Simulation summary

* SiGeCl4 [No. 31], +1% biaxial strain in the (100) plane: r2SCAN+D3(BJ) lowest zone-centre optic mode frequency (negative when imaginary) 11.90 cm-1
* Sn3NO4F3 [R3]: HISS volume 18.1 Å3/atom
* WCu3 [No. 221]: AM05 (remark: without LO-TO splitting) ω_max(Γ) 191 cm-1
* AuCu3 [No. 47]: WC density of states within about 0.2 eV of the Fermi energy 0.296 states/eV per atom, Fermi velocity averaged over the Fermi surface 9.227 10⁵ m/s
* PtAu3 [P-6m2]: optB88-vdW density of states within about 0.2 eV of the Fermi energy 0.393 states/eV per atom, Fermi velocity averaged over the Fermi surface 8.902 10⁵ m/s
* L12 Pt3Ag [Pm-3m], +0.8% uniaxial strain along [001]: v2-sregTM calculated energy band gap 0.00 eV
* YPdAs [No. 216]: PBEsol electron effective mass m* 0.07 m_0
* CaNi4O8 [R-3m]: LDA total magnetic moment per atom 0.14 μB/atom